First-principles data

- TiN(100) clean surface, reaction ZrCl4 → ZrCl3* + Cl* (dissociative adsorption), 1.16 nm² cell: transition-state theory on RPBE//r²SCAN+rVV10 (remark: r2SCAN+rVV10 missed its lab check on barriers; its electronic state is in doubt) log10 of the rate constant of crossing the barrier in s⁻¹ (from the adsorbed state, 100 °C) -4.6, log10 of the rate constant of crossing the barrier in s⁻¹ (from the adsorbed state, 200 °C) -0.9, log10 of the rate constant of crossing the barrier in s⁻¹ (from the adsorbed state, 300 °C) 1.6, log10 of the rate constant of crossing the barrier in s⁻¹ (from the adsorbed state, 400 °C) 3.4